Simulation summary

- tetragonal Ca4Co4B3C (I4mm, #107): LDA density of states within about 0.4 eV of the Fermi energy 0.488 states/eV per atom
- Ga5P3As2 (Imm2), (010) surface, 9.8 Å film: HSE06 average nearest-neighbor distance ⟨dNN⟩ 2.371 Å, film thickness t from the outermost nuclear positions 8.285 Å, shortest interatomic contact 2.330 Å